adsorbed O$_{2}$ on Me-amd-precovered (2.4 nm⁻²) Ru(10$\bar{1}$5), 1.69 nm² cell, Me-amd: N,N'-dimethylacetamidinate | rev-vdW-DF2 (remark: an adsorbed state may be short-lived; it may split as it lands) | shortest bond from adsorbate O to surface Ru 1.93 Å | O-O bond length within the adsorbate 1.46 Å